Computed values

1. the reaction Al(N(CH3)2)(acac)* → Al(N(CH3)2)* + acac* on Al-terminated θ-CuAl2(001), acac: acetylacetonate: rev-vdW-DF2 (remark: DFT didn't follow the whole path) aluminum-oxygen distance in the activated complex (bond being broken) 3.13 Å, absolute value of the transition-state imaginary frequency, frozen slab 34 cm⁻¹, total net Bader charge of the adsorbed species in the TS geometry -2.62 e, ZPE correction to Ea,fwd -0.04 eV